Crystal & Space group & System & Functional & Remark & Result \\
\hline
Pt4Cu3 intermetallic & I4/mmm, #139 & - & EAM (force field) & - & volume 13.3 Å³/atom \\
MoRu5 intermetallic & Cmmm, #65 & at 1.5 gigapascals & GGA-PBEsol & - & density of states within about 0.2 eV of the Fermi level 1.079 states/eV per atom \\
C4H5N3O2 & P1, #1 & at 2 gigapascals & HSE06+D3 & - & calculated band gap 3.05 eV \\
MnP-type molybdenum monoarsenide & Pnma, #62 & - & GGA-PBEsol & - & volume 15.9 Å³/atom \\
RhCo4 intermetallic & I4/m, #87 & - & PBEsol+DMFT & - & largest lasting moment of a d shell in the paramagnet 0.708 μB; largest instantaneous moment of a d shell 1.623 μB; mass enhancement of the quasiparticles 2.083 \\
cesium vanadium trichloride & P6_3/mmc, #194 & (0001) biaxial strain, ε = +0.5% & N12 & doubtful: the run may have ended in a false, metastable or unconverged electronic or spin state & net magnetic moment 0.45 μB/atom \\
BaAl2Sn2O8 (barium aluminum tin oxide) & P-3, #147 & - & LDA+U & doubtful & hole mass (harmonic mean over directions) 7.067 m_e \\
Ni2B & I4/mcm & +1% uniaxial strain along [001], other dimensions held & AM05 & - & density of states within about 0.2 eV of the Fermi level 0.614 states/eV per atom \\